First-principles data

[r2SCAN] N_O + F near the interface of amorphous HfO2 on amorphous In2O3, a-In2O3 side of interface 1, d = 0.6 Å (remark: one site in one model; one charge is only metastable; the glass itself may hold the carrier; the defect moves or rebonds away from this site; includes a wider rearrangement of the stack; an unsure charge correction; its depth differs with its charge; the same calculation in HSE06 missed its lab check): transition level above valence band of amorphous In2O3 (+3/+2) = 1.91 eV